Simulation summary

PBEsol+DMFT run on tetragonal CrTi2ZrN4 (P4/mmm), Hf substituting for Zr (Hf_{Zr}), 1/4 substitution finished: largest lasting moment of a d shell in the paramagnet = 2.665 μB, largest instantaneous moment of a d shell = 3.039 μB
PBEsol+DMFT run on HfCo2Al (Fm-3m) finished: largest lasting moment of a d shell in the paramagnet = 0.380 μB, largest instantaneous moment of a d shell = 1.424 μB